First-principles data

According to vdW-DF3-opt1, the N_C× defect (next to 4 Hf and 2 Zr) in HfZrCN (P4mm) (48-atom cell) has a density of states within about 0.4 eV of the Fermi level of 0.245 states/eV per atom. According to HSEsol, the Al_Pt defect in CaYPt2 (Fm-3m) (1 in 16) has a density of states within about 0.4 eV of the Fermi level of 0.403 states/eV per atom. At the v2-sregTM level, Fe5Ir7 (Cmmm) (remark: not the ground state) shows a density of states within about 0.4 eV of the Fermi level of 1.109 states/eV per atom, a spin polarisation near the Fermi level of -3.25 % and a largest spin moment on one atom of 2.725 μB. According to DFT (r2SCAN), the Cu_Pd defect (next to 2 Fe, 4 Pd and 6 Pt) in Fe2Pt5Pd5 (C2/m) (1 in 15) has a density of states within about 0.4 eV of the Fermi level of 0.758 states/eV per atom, a spin polarisation near the Fermi level of -17.23 %, a net spin moment of the cell of 29.95 μB and a largest spin moment on one atom of 3.560 μB. At the DFT (r2SCAN) level, the Cd_Hg defect in Ag2HgSnSe2Te2 (Fmm2) (1 in 4) (remark: doubtful: the average over energy may be far from the value at the Fermi level itself, and can even change the other way) shows a density of states within about 0.4 eV of the Fermi level of 0.119 states/eV per atom. According to DFT (PBEsol), the Ba_Sr defect (site 1 of 2) in Sr2Cu (Pnma) (1 in 16) has a density of states within about 0.4 eV of the Fermi level of 0.867 states/eV per atom. At the DFT (r2SCAN) level, Ti2TaAlC2 (P-3m1) shows a density of states within about 0.4 eV of the Fermi level of 0.319 states/eV per atom. According to hybrid DFT (HSE06), Ru2RhCo5 (P3m1) has a density of states within about 0.4 eV of the Fermi level of 0.456 states/eV per atom, a spin polarisation near the Fermi level of -18.44 % and a largest spin moment on one atom of 2.218 μB.